When an F atom (bonded to B) of intact adsorbed BF3 on clean monoclinic HfO<sub>2</sub>(-111) surface (coverage 0.76 per nm²) is calculated with PBEsol ΔSCF on r2SCAN+rVV10 geometries (remark: not checked against measurements), the F 1s binding energy minus that of F bonded to B in gaseous BF<sub>3</sub> is -3.50 eV.
We ran DFT-r2SCAN on an O atom (bonded to 3 Ga and 1 Zn; 3.81 Å from the defect) at an O vacancy holding two H (charge +2; as one H on metal and a hydroxyl; the missing O was bonded to 2 Ga and 2 Zn; nearest metals Ga at 1.7 Å, Ga at 2.3 Å, Zn at 2.4 Å, Zn at 2.5 Å and Ga at 3.5 Å) in amorphous gallium zinc oxide with an atomic Ga:Zn ratio of 2:1 (remark: such values missed their lab check; a learned potential made the glass) and found that its ¹⁷O quadrupolar coupling constant C_Q is 3.88 MHz and its asymmetry parameter of the nuclear quadrupole interaction is 0.37.